compound; space group; case; theory; remark; substitution energy [eV]
HfTaNb4N6; Pm; C substituting for N (next to 1 Hf, 3 Nb and 2 Ta), 1 in 12; r²SCAN; -; 1.24
gallium(II) sulfide; -; antimony incorporated on the sulfur sublattice in a sheet, site fraction 1/18; DFT-LDA; doubtful: it includes the strain energy of another functional's geometry; 2.98
boron nitride; P-6m2, no. 187; beryllium incorporated on the boron sublattice (site 1 of 2), site fraction 1/18; PET-OMat-S (machine-learned potential); doubtful: it includes the strain energy of another functional's geometry; 2.43
Sn3S5Se; P3m1, no. 156; bismuth incorporated on the selenium sublattice, site fraction 1/4; PET-OMAD-S+D3(BJ) (machine-learned potential); -; 1.05
hexagonal rhenium diboride; P63/mmc, no. 194; carbon incorporated on the boron sublattice, site fraction 1/16; r²SCAN; -; 1.51
Cu3AsSe4; I-42m; Mn substituting for Cu (site 1 of 2), 1 in 12; GGA-PBEsol; -; 0.01
ordered Si0.5Ge0.5; P1, no. 1; antimony incorporated on the germanium sublattice (site 6 of 6), site fraction 1/24; PET-MAD-S 1.6 (machine-learned potential); -; 0.73
anti-Th3P4-type La4Sb3; -; indium incorporated on the antimony sublattice, site fraction 1/12; PET-MAD-S 1.6 (machine-learned potential); -; 1.75